{"formula": "gaseous In(OAc)", "case": "name: (acetato)indium", "xc": "ωB97M-V without VV10//ωB97X-D3(BJ)", "remark": "not checked against measurements", "mean static electronic polarizability [Å³]": 10.8}
{"formula": "dissociation of adsorbed CH₃ into adsorbed CH₂ and H on W(110)", "xc": "optB88-vdW//rev-vdW-DF2", "remark": "not checked against measurements", "reaction energy (each species adsorbed separately) [eV]": -0.39}
{"formula": "reaction Cu(P(CH3)3)(Cp)* + O* → Cu(cyclo[CCHCHCHCH])(P(CH3)3)* + OH* on Cu(111)", "xc": "harmonic transition-state theory on optB88-vdW//rev-vdW-DF2", "remark": "the same calculation in rev-vdW-DF2 missed its lab check on barriers; a lower minimum lies just before the saddle", "log10 of the forward rate constant in s⁻¹ (200 °C, per site at unit coverages)": 10.4, "log10 of the forward rate constant in s⁻¹ (300 °C, per site at unit coverages)": 10.9, "log10 of the forward rate constant in s⁻¹ (400 °C, per site at unit coverages)": 11.2}
{"formula": "one Ag atom on suspended single-layer 1H-WSe₂ with two vertically aligned Se vacancies, one per face", "case": "adsorption minimum, periodically repeated 79-atom sheet", "xc": "HSE06+rVV10 on r2SCAN+rVV10 geometries", "highest filled level relative to the vacuum (on the atom's side) [eV]": -4.70, "lowest empty level relative to the vacuum (on the atom's side) [eV]": -3.83}
{"formula": "TaCl5 adsorbed on θ-TaN(0001), with a full layer of NH in the places of the next N", "case": "coverage 1.12 per nm², intact", "xc": "r2SCAN+rVV10", "remark": "an idealized termination", "shortest nonbonded distance from adsorbate Ta to surface H [Å]": 3.19, "largest change in Ta-Cl bond length on adsorption [Å]": -0.086}
{"formula": "rutile SnO₂", "case": "substitutional Al on the Sn site (AlSn), -1 charge state, 1 × 10²⁰ defects per cm³, at 300 K within the relaxation time approximation, excluding scattering by free carriers", "xc": "PBEsol (partly with r2SCAN force constants) + T-matrix and Boltzmann transport", "remark": "the same calculation in r2SCAN missed its lab check on dopants that give free carriers; the defect's scattering is probably a little low", "phonon frequency (below which 50% of the heat is carried) [THz]": 2.7, "phonon mean free path (below which 50% of the heat is carried) [nm]": 66}
{"formula": "Al(110)/w-AlN(0001)/Al(110) capacitor in short circuit", "case": "8 cation layers, fcc aluminum pseudomorphic to the film, single ferroelectric domain, abrupt junctions", "xc": "PBEsol with a finer k-mesh on r2SCAN+rVV10 geometries", "remark": "the same calculation in r2SCAN+rVV10 missed its lab check; includes any change in the interface's bonding", "change in the electron barrier on polarization switching (pointing away from the electrode minus toward it) [eV]": -0.04}
{"formula": "cubic Mg1 O1", "sg": "Fm-3m, cubic", "case": "substitutional Pt on the Mg site (PtMg), neutral defect with 2 unpaired electrons, concentration 1 × 10²⁰ cm⁻³, T = 300 K, RTA", "xc": "HSE06 (partly with r2SCAN force constants) + T-matrix and Boltzmann transport", "remark": "the same calculation in r2SCAN missed its lab check; leaves out scattering by the defect's spin or reorientation", "phonon frequency (below which 50% of the heat is carried) [THz]": 7.2, "phonon mean free path (below which 50% of the heat is carried) [nm]": 21}
{"formula": "a-As₂Se₃", "case": "reaction As-As + H2O → As-OH + H-As of one molecule with one As-As bond, 3-bond average, typical sites", "xc": "r2SCAN+rVV10", "remark": "this method missed its lab check on reaction energies; a learned potential made the glass; many such bonds gave no path; at some sites the attacked bond doesn't fully break", "reaction energy (from the free gas and the empty glass, negative if favourable) [eV]": 0.90}
{"formula": "clean anatase TiO₂(101) surface", "case": "ordered monolayer of the alcohol C4H10O (R-OH → RO* + H*, R = butyl, H* on a surface anion), molecules packed at 3.45 per nm², 2 to a cell", "xc": "optB88-vdW on rev-vdW-DF2 geometries", "remark": "this kind of calculation missed its lab check; such changes were mostly too negative; protons moved, so the layer isn't quite the equation's product", "change in work function on coating (the step in the vacuum level, with no band bending) [eV]": -1.73}
{"formula": "4H-SiC", "sg": "P6₃mc, hexagonal", "case": "pair made of substitutional N on the C site and a vacant C site (NC–VC), 4H polytype, charge 0, spin 1/2, on the hexagonal site of C and the quasi-cubic site of C, about Cs symmetry, nucleus: Si with 4 C at 1.88 to 1.91 Å, 3.11 Å from the atom with the most spin, mean of 2 alike", "xc": "r2SCAN on HSE06 geometries", "net spin on the atom (in its Voronoi cell) [electrons]": 0.006}
{"formula": "Zr-doped wurtzite Zn₀.₆₇Mg₀.₃₃O with Zr on 2.08% of cation sites and charge-compensating vacancies on 2.08% of cation sites", "case": "zero pressure, one Zn₃₀Mg₁₆ZrO₄₈ SQS", "xc": "r2SCAN+rVV10", "remark": "this method missed its lab check", "optical permittivity perpendicular to c": 3.64, "optical permittivity along c": 3.72}
{"formula": "the intrinsic stacking fault on (111) in a random zinc-blende InP0.5As0.5 alloy", "case": "without segregation", "xc": "HSE06 on r2SCAN geometries", "remark": "the same calculation in r2SCAN missed its lab check", "fault energy [mJ/m²]": 20.6}
{"formula": "Al-substituting P at the [001] symmetric tilt Σ5 (310) grain boundary in CsCl-type IrAl", "case": "preferred segregation site, areal solute density 1/0.85 nm⁻²", "xc": "r2SCAN", "shortest P-Ir distance from the solute [Å]": 2.37, "shortest P-Al distance from the solute [Å]": 2.40, "Bader charge of the P solute [e]": -0.35, "Voronoi volume of the P solute [Å³]": 14.5}
{"formula": "Q³ α-cristobalite SiO₂(101) surface (4.9 SiOH nm⁻²)", "case": "band of the antisymmetric Si-Cl stretch of Cl bonded to Si (mixed with the skeletal bend at Si bonded to C, two Cl and O; one mode per cell) at the reacting site after the step O-H* + Si(nPr)Cl3 → O-Si(nPr)Cl2* + HCl, computational cell 1.6 nm² in area", "xc": "PBEsol", "remark": "the product may have lower forms", "mean length of the stretching bonds [Å]": 2.063}
{"formula": "the gas-phase addition MoO2Br2 + HCHO → Mo(HCOO)(OH)Br2", "xc": "CCSD(T)//ωB97X-D3(BJ)", "remark": "not checked against measurements", "reaction enthalpy at 298 K [kJ/mol]": -9.6}